compound, space group, case, method, remark, result
RuO2 adsorbed on Ru(0001) precovered with 9.8 O per nm², -, 1.02 nm² cell, rev-vdW-DF2, this method missed its lab check on clean surfaces, adsorption energy (negative if bound) -3.84 eV; change in adsorption energy from the clean surface (positive if weaker) 1.19 eV
Al2O3 on Al0.25Ga0.75N(0001), -, O atom (bonded to 3 Al at 1.75 to 1.83 Å; 2.4 Å from the defect's centre; 1.3 Å into the amorphous Al2O3 from the interface at the N face (000-1) of Al0.25Ga0.75N) at an O vacancy (charge 0; 2.9 Å into the amorphous Al2O3 from the interface at the N face (000-1) of Al0.25Ga0.75N) in a stack, HSE06 ΔSCF, atoms' shifts narrowly missed their lab check; one small model of the interface; the glass has partly ordered, core-level O 1s binding-energy shift (relative to the same atom without the defect) -0.11 eV
SrCp2 adsorbed on α-cristobalite SiO2(101) with 4.9 single silanols per nm², -, "undissociated, 0.61 molecules/nm²", RPBE-D3//r2SCAN+rVV10, the same calculation in r2SCAN+rVV10 missed its lab check, adsorption energy (negative if bound) -1.29 eV
reaction Cu(hfac)2* → Cu(CF3C(O)CC(CF3)O)(hfac)* + H* on Al-terminated θ-CuAl2(001) precovered with 2.7 CH3 per nm², -, "1.83 nm² cell, hfac: hexafluoroacetylacetonate", optB88-vdW//rev-vdW-DF2, "the same calculation in rev-vdW-DF2 missed its lab check on clean surfaces' barriers; the barrier may be too high, as the path starts above the reactants' lowest state; the surface itself rearranges", "energy of the transition state relative to the gas-phase reactant -4.12 eV; energy of the transition state less that on the clean surface, both relative to the gas 0.34 eV"
Ge, "Fd3̄m, No. 227", "interstitial Cu at the intrinsic stacking fault on (111), q = +1", r2SCAN (VASP), -, Bader charge of Cu (on the lowest site in the fault) 0.1 e; shortest Cu-Ge distance (on the lowest site in the fault) 2.453 Å; Bader charge of Cu (far from the fault) 0.1 e; shortest Cu-Ge distance (far from the fault) 2.455 Å
amorphous HfO2 on amorphous SiO2 (model 2), -, O atom (bonded to 2 Si at 1.58 to 1.60 Å with an angle of 164°; 5.9 Å into the amorphous SiO2 from the interface) in a stack, r2SCAN ΔSCF on HSE06 geometries, atoms' shifts narrowly missed their lab check; one small model of the interface; includes this model's interface dipole, core-level O 1s binding-energy shift (relative to the mean line inside the amorphous HfO2) 1.97 eV
Ge–Cl bond cleavage in Ge(OH)₃-Cl by OH⁻ in aqueous solution, -, "associative pathway, 3 additional explicit waters, etchant concentration 1 mol/L", LC-ωPBE-D3(BJ)/SMD//B3LYP-D4, this method missed its lab check; the change with temperature is unreliable, "log10 of the Eyring rate per bond in s⁻¹ (80 °C, 1 mol/L of etchant) 7.1"
TiN(100) (clean surface), -, "surface Ti atom (bonded to 5 N, and to O of the adsorbate; 0.2 Å above the adsorbate-free surface's top heavy atom) beside intact adsorbed OH, θ = 0.86 nm⁻²", RPBE ΔSCF on r2SCAN+rVV10 geometries, "its lab check passed, but had no case like this; its calibration, in a metal, may not carry over", "core-level Ti 2p3/2 binding energy (from the Fermi level, calibrated to one measured line) 455.50 eV"
low-density amorphous structure of InGaZnO₄ at 4.75 grams per cubic centimetre, -, "Ga atom (bonded to 4 O; 2.65 Å from the defect) at interstitial H (charge +1; as a hydroxyl; nearest metals Zn at 2.4 Å, Zn at 2.4 Å, Ga at 2.7 Å, In at 2.9 Å and Zn at 3.4 Å)", DFT-r2SCAN, such values missed their lab check; a learned potential made the glass, quadrupole coupling C_Q of ⁷¹Ga 20.9 MHz; field-gradient asymmetry η 0.62
single Ta atom adsorbed on a free-standing 1H-MoS₂ monolayer containing one substitutional Re at one Mo site, -, -, rev-vdW-DF2 on r2SCAN+rVV10 geometries, the same calculation in r2SCAN+rVV10 missed its lab check, energy relative to the free atom (at the transition state for passing through) -3.16 eV; energy relative to an adatom on the pristine sheet (at the transition state for passing through) 0.00 eV
"graphene-adsorbed XeF₂ (free-standing sheet, no substrate)", -, "undissociated, 0.77 molecules/nm²", r2SCAN+rVV10, -, deformation energy of the surface 0.00 eV; deformation energy of the adsorbate 0.00 eV; interaction energy of the deformed adsorbate and surface -0.27 eV; nonlocal dispersion term of the adsorption energy -0.17 eV; zero-point energy change on adsorption 0.01 eV; highest harmonic wavenumber of the adsorbate 537 cm-1
β-SiC, -, "substitutional K impurity at the Si site, chemical potentials referenced to the elemental phases", DFT-HSE06, not checked against measurements, formation energy with Fermi level in mid gap 10.08 eV; most stable charge with Fermi level in mid gap 1 e; formation energy with Fermi level at valence band top (charge +1) 8.97 eV; formation energy with Fermi level at valence band top (charge 0) 10.35 eV; formation energy with Fermi level at valence band top (charge -1) 12.17 eV
Al(CH2CHCH2)I adsorbed on Al/Co-terminated CoAl(110), -, -, rev-vdW-DF2, -, Al-C bond length within the adsorbate 1.99 Å; longest C-C bond length within the adsorbate 1.51 Å; C-H bond length within the adsorbate 1.17 Å; Al-I bond length within the adsorbate 2.81 Å
the Σ5 (001) twist grain boundary in CsCl-type IrAl, -, -, DFT-r2SCAN, a lower structure may exist, "radius of the largest interstitial hole, to the nearest nucleus 2.10 Å"
zinc blende AlAs, -, "vacancy-vacancy pair (v_As–v_Al), most stable geometry for each charge state", DFT-HSE06, not checked against measurements, "lowest principal value of the elastic dipole (positive if it expands the crystal) (charge +1, Fermi level at the valence band top) -0.9 eV; middle principal value of the elastic dipole (positive if it expands the crystal) (charge +1, Fermi level at the valence band top) 0.9 eV; highest principal value of the elastic dipole (positive if it expands the crystal) (charge +1, Fermi level at the valence band top) 4.6 eV"
amorphous In-Ga-Zn-O (In:Ga:Zn = 2:2:1), -, "O atom (bonded to 1 In, 1 Ga and 1 Zn; 3.85 Å from the defect) at interstitial H (charge +1; as a hydroxyl; nearest metals In at 2.3 Å, In at 2.6 Å, In at 2.7 Å, In at 2.7 Å and Ga at 3.0 Å)", HSE06 on r2SCAN geometries, "such values missed their lab check; a learned potential made the glass; includes a lasting rearrangement of the glass; the sign means little, as η is near 1", quadrupole coupling C_Q of ¹⁷O 2.94 MHz
CuCl2(001), -, "top Cu atom (originally bonded to 4 Cl) carrying 1 TMEDA (TMEDA = tetramethylethylenediamine), 1.67 nm² cell", r2SCAN+rVV10, a lower magnetic state may exist; a state may be metastable, Bader charge of the Cu atom 1.00 e; total Bader charge of the ligands 0.40 e; outward displacement of the Cu atom 2.63 Å; length of the Cu atom's shortest bond to the surface 2.31 Å; number of the Cu atom's remaining bonds to the surface 3
rock salt MgO, -, "substitutional Pd impurity at the Mg site, most stable geometry for each charge state", DFT-r2SCAN, the supercell may bias an open shell's anisotropy; not checked against measurements, "slope of the formation energy with tensile biaxial strain in the (001) plane (charge +1, Fermi level at the valence band top, minimum over orientations) -89 meV/%; slope of the formation energy with tensile biaxial strain in the (001) plane (charge +1, Fermi level at the valence band top, maximum over orientations) 6 meV/%; slope of the formation energy with tensile strain under uniaxial stress along [110] (charge +1, Fermi level at the valence band top, minimum over orientations) -42 meV/%; slope of the formation energy with tensile strain under uniaxial stress along [110] (charge +1, Fermi level at the valence band top, maximum over orientations) 3 meV/%"
diffusion of the pair of substitutional As and a vacancy on Si sites along the Σ7 (321)[-111] symmetric tilt grain boundary in diamond-cubic Si, -, in the 0 charge state, DFT-HSE06, not checked against measurements, segregation energy from the same defect in bulk Si (negative if bound) -2.52 eV
bilayer van der Waals heterostructure of PtSe₂ on HfS₂ with parallel AbC AbC stacking, -, "stacking order: bottom → top, anions: uppercase, in-plane lattices: strained to match", r2SCAN+rVV10, not checked against measurements, interlayer spacing between the facing atomic planes 3.054 Å; electrostatic potential step (vacuum above minus below) -45.1 mV; interlayer shear mode of rigid layers 15.6 cm-1; interlayer breathing mode of rigid layers 27.1 cm-1; electron transfer from the lower layer to the upper 1.38 ×10¹² cm⁻²
rutile MgF₂, "P4₂/mnm, No. 136", "Zn interstitial defect, chemical potentials referenced to the elemental phases", DFT-HSE06, a lower state may be missing; not checked against measurements, formation energy with Fermi level at valence band top (charge 0) 6.00 eV
Ru₂Si, "Pnma, No. 62", Ru interstitial, RPBE, the same calculation in r2SCAN missed its lab check on diffusion in compounds; its lowest form is Ru on Si's site plus Si interstitial; a lower path may exist, "migration barrier (along a) 1.18 eV; activation energy of diffusion, formation plus migration (along a, stoichiometric crystal at 300 °C) 4.48 eV; migration barrier counted from the lowest metastable state on its path (along a) 0.52 eV; saddle-point energy relative to the unreconstructed defect (along a) 0.52 eV"
polar orthorhombic HfO₂ (space group Pca2₁), -, "(111) film at +2% in-plane biaxial strain, single-domain switching, polar and nonpolar (spacer) layers trading places", r2SCAN+rVV10, -, volume per cation site (at the transition state) 35.27 Å³; theoretical band gap (at the transition state) 5.53 eV
wurtzite GaN, -, "F-O pair (Fᵢ–O_N), charge +1, spin 1/2, about C1 symmetry, nucleus: Ga with 4 N at 1.95 to 1.96 Å, 2.7 Å from the atom with the most spin", PBEsol on HSE06 geometries, this charge is never the stable one; the isotropic part lacks core polarization, isotropic ⁶⁹Ga hyperfine coupling a -12.9 MHz; axial ⁶⁹Ga hyperfine coupling b (A∥ = a + 2b) 0.83 MHz